* P substituting for one Si atom at a depth of 0.5 Å in Si/Ti-terminated C54-TiSi2(131), crystal axes a, b, c in order of increasing length: r2SCAN+rVV10 on rescaled rev-vdW-DF2 geometries (remark: the same calculation in rev-vdW-DF2 missed its lab check on pure metals) energy change on replacing one silicon atom with phosphorus drawn from gaseous PH3 less 3/2 H2, the removed atom going to solid silicon -0.78 eV, segregation energy relative to the equivalent site 4.6 Å below the surface (negative if this site is favored) -0.13 eV
* bare bixbyite In2O3(111), surface O atom (bonded to 3 In; level with the surface's top heavy atom; one of 3 alike): r2SCAN on r2SCAN+rVV10 geometries Q_Bader of O (ground state) -1.22 e, atoms-in-molecules (AIM) charge on O with the core vacancy present and its charge counted -0.78 e